DFT results

tetragonal GeO2, Hg substitutional on Ge, charge 0, spin 1, about D2h symmetry, nucleus: Ge with 6 O at 1.84 to 1.91 Å, 3.49 Å from the atom with the most spin, mean of 4 alike
functional: HSE06
remark: the isotropic part lacks core polarization
isotropic hyperfine coupling A_iso of the ⁷³Ge nucleus: 1.29 MHz
anisotropic ⁷³Ge hyperfine coupling constant b (A∥ = a + 2b): -0.18 MHz